DFT results

SevenNet-l3i5 (machine-learned potential) predicts that AgMgZr4 (P4/mmm, No. 123) has a bulk modulus of 76 GPa. PET-MAD-S 1.6 (machine-learned potential) predicts that TiNbRu3Al (Amm2) has a bulk modulus of 195 GPa. r2SCAN meta-GGA gives NiAs2 (nickel diarsenide) (C2/c, No. 15) a bulk modulus of 89 GPa. PET-OMAD-S (machine-learned potential) gives Cu2NiPt (Pmmm, No. 47) a bulk modulus of 193 GPa. DFT (PBEsol) predicts that AuIn2Ti (P4/mmm, No. 123) has a bulk modulus of 112 GPa. PET-MAD-S 1.6 (machine-learned potential) gives BrIN2Zn4 (R-3m, No. 166) a bulk modulus of 96 GPa. PET-OMat-S (machine-learned potential) gives HfSi2W (P2_1/m, No. 11) a bulk modulus of 183 GPa. DFT (PBEsol) gives AuNb (Cmme, No. 67) a bulk modulus of 186 GPa. DFT (PBEsol) gives Ca2MgO4V (Cmmm, No. 65) (remark: not the ground state) a bulk modulus of 139 GPa. MACE-MPA-0 (machine-learned potential) gives TiTaWRu (P4mm) a bulk modulus of 233 GPa. MACE-MPA-0 (machine-learned potential) gives Cd3Mg2S4Te (R3m, No. 160) a bulk modulus of 46 GPa. PET-OMat-S (machine-learned potential) gives Ga2InSb3 (C222_1, No. 20) a bulk modulus of 41 GPa.